Within HSE06 on r2SCAN geometries, an In atom (bonded to 5 O; 3.37 Å from the defect) at an O vacancy (charge +2; the missing O was bonded to 3 In and 1 Zn; nearest metals In at 2.4 Å, In at 2.6 Å, Zn at 2.8 Å, In at 3.2 Å and Zn at 3.3 Å) in low-density a-InGaZnO4 model with ρ = 5.24 g·cm⁻³ (remark: such values missed their lab check, which had only other elements; a learned potential made the glass; includes a lasting rearrangement of the glass) is found to have a QCC C_Q for In-115 of 114 MHz.
Sn2Ga3Ni5 in Cmcm (relaxed using the r2SCAN functional, a the shortest axis and b the longest) was studied in PBEsol + Boltzmann transport with a constant relaxation time (remark: the same calculation in r2SCAN missed its lab check on Hall coefficients for a constant mean free path; so anisotropic that a polycrystal's value can lie far from the mean), where its ordinary RH at 295 K (H ∥ a, low-field limit, negative if electron-like) equals 2.51 ×10⁻¹⁰ m³/C, its weak-field ordinary Hall coefficient at 295 K with the magnetic field along the b axis equals 0.828 ×10⁻¹⁰ m³/C, its RH (ordinary, B → 0, B ∥ c, T = 295 K, negative if electron-like) equals 1.22 ×10⁻¹⁰ m³/C and its ordinary Hall coefficient R0 in the weak-field limit at 295 K, averaged over directions (negative for electron-like carriers) equals 1.52 ×10⁻¹⁰ m³/C.
an isolated slab with 8 metal-atom layers built from bulk ferroelectric Pca21 HfO2 in the (011) orientation (polar direction c, 37 Å² surface cell with 1 H⁺ attached to the negative face and 1 OH⁻ to the positive face) was studied in r2SCAN+rVV10 (remark: not checked against measurements), where its mean Bader charge of the cations in cation layer 7 from the face the polarization points toward equals 2.67 e and its mean Bader charge of the cations in cation layer 8 from the face the polarization points toward equals 2.61 e.
Within optB86b-vdW on r2SCAN geometries, W diffusing by the vacancy mechanism in TiB2 in P6/mmm (Ti-site species + V_Ti pair, chemical-potential range cut off by elemental precipitation or spontaneous vacancies, stability against other compounds not imposed) (remark: the same calculation in r2SCAN missed its lab check; may not be converged with the cell's size; diffusion in real samples may be far faster) is found to have a Ti-rich activation energy for diffusion via equilibrium vacancies of 12.31 eV and a B-rich activation energy for diffusion via equilibrium vacancies of 9.02 eV.
As replacing Be (AsBe) in wurtzite BeO in P63mc was studied in G0W0 from r2SCAN + r2SCAN relaxation energies (remark: an unsure finite-size correction; a charge may not be stable; the host's gap may be too narrow; not converged with the cell's size; not checked against measurements), where its trap level Et − Ev (+3/+2) equals 3.85 eV and its trap level Et − Ev (+2/+1) equals 3.78 eV.
isolated Ni atom on a suspended pristine 1T-HfSe2 monolayer was studied in r2SCAN+rVV10 (remark: not checked against measurements; may not be converged), where its activation energy for penetration of the sheet from the site where it lands equals 1.80 eV.
Within DFT-HSE06, Rh5B4 in P63/mmc (at the r2SCAN equilibrium geometry) is found to have an average Fermi velocity of 5.16 ×10⁵ m/s.
the reaction Ru(CH2CHCHCH2)(CO)3(g) + 3/4 CH3CH2OH(g) → Ru(s) + 1/4 CH2CHCHCH2(g) + 3/4 CH3CHO(g) + 3 CH2CO(g) was studied in ωB97M(2) with measured sublimation enthalpies (remark: the same calculation in ωB97M-V missed its lab check), where its enthalpy change of the reaction at 298 K equals 3.75 eV.
Al(NH2)3 → Al(NH2)2 + NH2 (gas phase) was studied in ωB97M-V//ωB97X-D3(BJ) (remark: not checked against measurements), where its BDE at 0 K equals 4.70 eV.
Within PBEsol on rescaled r2SCAN geometries, an additional Cl atom in a-MoN (in one cell, at the most stable site, with nearby atoms Mo 2.38, Mo 2.41, Mo 2.49, N 2.61, N 2.71 Å away, without zero-point energy) (remark: not checked against measurements; the glass itself settled at a site, which makes this unsure; a most stable site has a host atom moved to another place, and a lower one may have been missed; a learned potential made the glass) is found to have a solution energy per atom at the most stable site relative to Cl2 gas of -0.98 eV.
the reaction AlHCl2* → AlHCl* + Cl* on Al/Sc-terminated Al3Sc(111) was studied in harmonic transition-state theory on rev-vdW-DF2 (remark: this method missed its lab check on barriers), where its log10(kf/s⁻¹) at 200 °C equals 11.9, its log10(kf/s⁻¹) at 300 °C equals 11.9, its log10(kf/s⁻¹) at 400 °C equals 12.0, its common logarithm of the rate constant of the back reaction in s⁻¹ per site, at 300 °C and unit coverages equals 9.1 and its log10 of the reactive sticking probability at 300 °C equals 0.0.
A vacant Ti site (VTi) in TiSi in Pnma was studied in DFT-r2SCAN, where its Ω_rel (supercell size: 96 sites) equals -2.0 Å³.
A vacant N site paired with Li replacing Al (VN–LiAl) in wurtzite AlN in P63mc (minimum-energy configuration at every charge state) was studied in DD-r2SCAN (remark: not checked against measurements), where its lowest of the three principal elastic dipole components, charge +1, Fermi level pinned to the VBM (positive = lattice dilation) equals 8.5 eV, its intermediate principal component of the defect elastic dipole in charge state +1, Fermi energy at the valence-band maximum, positive for a defect that expands the host equals 10.5 eV and its maximum eigenvalue of the elastic dipole tensor Pij for q = +1 and EF = E_VBM (positive = expansive) equals 13.4 eV.
Within r2SCAN-D4/SMD//B3LYP-D4, the aqueous oxidation of the Ge-H bond of GeH(GeH3)2-H (a cluster model of germanium) by HO2⁻ (2 further explicit waters, etchant at 1 mol/L, one-step oxidation) (remark: this method missed its lab check) is found to have a free energy of the pre-reaction complex with respect to the isolated reactants at 25 °C of 26.8 kJ mol⁻¹, a Gibbs free energy of the transition state (Ge–O and H–O formation, Ge–H and O–O cleavage) relative to the separated reactants at 25 °C of 83.2 kJ mol⁻¹ and a product-complex free energy at 25 °C, referenced to the free reactants of -335.8 kJ mol⁻¹.
An In atom (bonded to 6 O; 2.61 Å from the defect) at interstitial H (charge -1; as a hydroxyl; nearest metals Ga at 2.6 Å, In at 2.6 Å, In at 2.6 Å, In at 2.7 Å and In at 3.2 Å) in amorphous In-Ga oxide (In:Ga = 1:1) was studied in DFT-r2SCAN (remark: not checked against measurements; a learned potential made the glass; it may ionize in a larger cell; metals trap two of the electrons, and in HSE06 such forms are almost never as stable as charge +1; without the cell's charged background, about 0.2 eV higher per unit of positive charge; with the core hole its sign may differ), where its In 1s BE shift (initial state only) vs. mean In BE of the defect-free film equals 0.07 eV and its In 1s BE shift (initial state only, same atom, defective minus pristine) equals -0.10 eV.
Within rev-vdW-DF2, Hf(C5H5)2Cl2 in the solid state (molecular solid in P-1, primitive cell of 4 formula units, assumed to pack like the corresponding zirconium compound) (remark: this method missed its lab check on differences between like compounds; melting and decomposition are ignored; this method overstates metal-organics' vapor pressures, on average over tenfold; this functional's sublimation energies depend on the pseudopotentials) is found to have a base-10 logarithm of the vapor pressure in Pa at 25 °C of -3.3, a base-10 logarithm of the vapor pressure in Pa at 100 °C of 0.5, a base-10 logarithm of the vapor pressure in Pa at 150 °C of 2.2, a base-10 logarithm of the vapor pressure in Pa at 200 °C of 3.6 and an equilibrium sublimation temperature at p = 1 Torr of 420 K.
Within harmonic transition-state theory on rev-vdW-DF2, the dissociation of adsorbed Al(CH3)F2 into adsorbed Al(CH3)F and F on the Al/Ir-terminated IrAl(110) surface (remark: this method missed its lab check on barriers) is found to have a log10(kf/s⁻¹) at 200 °C of 6.0, a log10(kf/s⁻¹) at 300 °C of 7.3, a log10(kf/s⁻¹) at 400 °C of 8.2, a common logarithm of the rate constant of the back reaction in s⁻¹ per site, at 300 °C and unit coverages of 12.3 and a log10 of the reactive sticking probability at 300 °C of 0.0.
Al(CH3CH(CH2)CH3)2I on Al-terminated Al3Ta(110) was studied in rev-vdW-DF2 (remark: some starts fell apart, so it may be short-lived), where its Al–I bond length in the adsorbate equals 2.88 angstrom.
GaN (wurtzite), Sc content 16.7% of cation sites (zero stress, one Ga40Sc8N48 special quasirandom structure (SQS)) was studied in r2SCAN+rVV10 (remark: this method missed its lab check), where its ion-clamped dielectric constant perpendicular to c equals 5.59 and its εzz^∞ (z ∥ c) equals 5.75.
Within B2GP-PLYP-D3(BJ)//ωB97X-D3(BJ), gaseous Hf(vinyl)(OMe)3 (name: trimethoxo(vinyl)hafnium) (remark: not checked against measurements) is found to have a vertical IP of 9.20 eV and an ionization energy (adiabatic) of 8.13 eV.
Within scalar-relativistic CCSD(T), an isolated pair of neutral C and Ti atoms (lowest electronic state found, spin-unrestricted) (remark: unlike r2SCAN's) is found to have a net unpaired electron count at an internuclear distance of 0.4 Å of 2, a net unpaired electron count at an internuclear distance of 0.45 Å of 2 and a net unpaired electron count at an internuclear distance of 0.5 Å of 2.
An In atom (bonded to 6 O; 3.77 Å from the defect) at an O vacancy (charge +2; the missing O was bonded to 2 In and 1 Ga; nearest metals Ga at 1.8 Å, In at 2.5 Å, In at 2.6 Å, In at 2.9 Å and In at 3.4 Å) in a-InGaO (In:Ga = 2:1) was studied in DFT-r2SCAN (remark: such values missed their lab check, which had only other elements; a learned potential made the glass; includes a lasting rearrangement of the glass), where its QCC C_Q for In-115 equals -165 MHz and its ηQ equals 0.37.
Within transition-state theory on optB88-vdW//r2SCAN+rVV10, MoO2Cl2 adsorbed on a full inhibitor layer of acetic acid (bound by AcOH + OH* → C2H3O2* + H2O; 3.4 per nm²) on amorphous WO3 with 4.1 OH per nm² (a model of tungsten's native oxide) (1.46 nm² cell, gas at 10 Pa) (remark: not checked against measurements; one patch of a glass that a learned potential made; with estimated vibrations) is found to have a log10 of the equilibrium site occupancy (fraction of sites) by the intact molecule at 400 °C, neglecting reactions of -6.9.
Within PBE0-D3(BJ)/SMD//B3LYP-D4, the cleavage of the Si–Si bond in the Si cluster model Si(SiH3)2F-SiH3 by aqueous OH⁻ (with 3 extra explicit water molecules and 1 M etchant, via an associative route) (remark: this method missed its lab check; rough, as its top isn't a saddle) is found to have an overall free-energy barrier ΔG‡ (25 °C, largest climb from the reactants or any earlier minimum) of 24.2 kJ mol⁻¹ and a log₁₀(k_TST/s⁻¹) per bond (25 °C, [etchant] = 1 M) of 8.5.